Computed values

| formula | case | method | remark | shortest adsorbate–surface Cl–Co distance [Å] | longest Cl–Co bond length to the surface [Å] | height z (z = 0 at the top heavy atom of the adsorbate-free surface) [Å] |
|---|---|---|---|---|---|---|
| bare Co(0001) | Cl atom (bonded to 3 Co of the surface; one of 4 alike) of reacted SnCl4 (split into Sn (on Co) and 4 × Cl (on Co)), coverage 1.19 per nm² | r2SCAN+rVV10 | other products may be lower | 2.33 | 2.35 | 1.9 |